First-principles data

formula & space group & method & result \\
\hline
Cu$_{2}$La$_{6}$C & P2$_{1}$/c, #14 & DFT (r2SCAN) & n(C 2p) per atom summed over filled states 3.0; E$_{F}$-referenced center of mass of the occupied C 2p partial DOS -2.02 eV \\
La4Ni3RuSi4 & P-4m2 & DFT (r2SCAN) & ΔE$_{f}$ -0.74 eV per atom \\
Cr$_{2}$BaAs$_{2}$ & I4/mmm, #139 & DFT (r2SCAN) & worst-axis resistivity scaling figure of merit ρ$_{0}$ × λ 61.7 ×10⁻¹⁶ Ω m² \\
SnAu$_{3}$Ba & I4mm, #107 & DFT (r2SCAN) & PDOS(E$_{F}$) of barium 5d orbitals per eV per atom of Ba 0.56; PDOS(E$_{F}$) of gold 5d orbitals per eV per atom of Au 0.11; PDOS(E$_{F}$) of tin 5s orbitals per eV per atom of Sn 0.096; PDOS(E$_{F}$) of tin 5p orbitals per eV per atom of Sn 0.82 \\